{"formula": "Cl4 Pb1 Sn1", "sg": "P-1, no. 2", "xc": "LDA", "remark": "doubtful: it includes the strain energy of another functional's geometry", "ΔH_mix relative to PbCl2 (P21/m) and SnCl2 (P21/m) [meV/atom]": 2.071}